At the r²SCAN level, the (010) surface of Co5NiGa6 (Cmmm) (6.0 Å film) shows a net moment of 0.29 μB per atom. At the HSE12s level, trigonal Y2RhZn6(11-20) (P-3m1) (11.1-Å-thick slab) shows a density of states within about 0.2 eV of the Fermi level of 0.513 states/eV per atom. At the r2SCAN+rVV10 level, P substituting for S (site 3 of 3) in Sc2Ge3S3Te3 (R3m) (16.7% P) shows a density of states within about 0.4 eV of the Fermi level of 0.262 states/eV per atom. According to r²SCAN, monoclinic Hf3WC4 (C2/m) has a lattice constant a of 5.587 Å, a lattice constant b of 3.226 Å, a lattice constant c of 10.69 Å, a density of 13.43 g/cm³, a mean distance to the nearest neighbour of 2.267 Å and a mean distance from Hf to its 6 nearest neighbours of 2.302 Å. According to r²SCAN, Ga substituting for Sn (next to 4 S and 2 Te) in Sn3PtS6Te2 (Cm) (1 in 12) has a lattice constant a of 12.79 Å, a lattice constant b of 7.670 Å, a lattice constant c of 7.413 Å, a mean distance from the doped site to its 6 nearest neighbours of 2.624 Å and a change in volume per atom of -1.605 %. According to r²SCAN, Si at the Ga position (site 2 of 3) in trigonal Ga6SbAs5 (P31m) (1-in-18 replacement) has a lattice constant a of 7.046 Å, a lattice constant c of 6.645 Å, a mean distance from the doped site to its 4 nearest neighbours of 2.411 Å and a change in volume per atom of 0.535 %. At the HSE06 level, trigonal HgAs2(11-20) (P-3m1) (7.4-Å-thick slab) shows an electron affinity of 3.80 eV. According to GGA-PBEsol, orthorhombic NbW3Mo2(110) (Imma) (8.1-Å-thick slab) has a surface energy of 3.70 J/m². According to GGA-PBEsol, orthorhombic IrIn3(100) (Pnma) (11.2-Å-thick slab) has a surface energy of 1.18 J/m². At the r2SCAN+D3(BJ)-ATM level, Hf at the Ga position (site 2 of 2) in monoclinic digallium trisulfide (1-in-12 replacement) shows a net spin moment of the cell of 1 μB and a largest spin moment on one atom of 0.285 μB. At the GGA-PBEsol level, monoclinic Ti4Mo3(010) (Cm) (4.7-Å-thick slab) shows a density of states within about 0.2 eV of the Fermi level of 1.157 states/eV per atom. At the BEEF-vdW level, P at the Al position (site 2 of 2) in monoclinic strontium dialuminate (SrAl4O7) (C2/c) (1-in-16 replacement) (remark: doubtful: it includes the strain energy of another functional's geometry) shows a substitution energy of 5.08 eV.